## V3Mn3BeSi2 in P-62m
DFT-r2SCAN results
mass per unit volume: 5.62 g/cc
E_coh: 4.45 eV/atom
DOS at the Fermi level: 0.586 per eV per atom

## NaLuMnSc₂F₁₂ in P1
DFT-r2SCAN results
remark: the magnetic order is undecided
maximum local magnetic moment: 4.36 μ_B
saturation magnetisation μ_0M_s: 0.31 T

## Rb2AlCrO4 in C2
DFT-PBE results
formation energy: -2.0 eV/atom

## YbHf2Ta3Ge3 in I4/mmm
DFT-r2SCAN results
mass per unit volume: 12.49 g/cc
ΔE vs. competing phases: 36 meV per atom
E_coh: 6.17 eV/atom
DOS at the Fermi level: 0.77 per eV per atom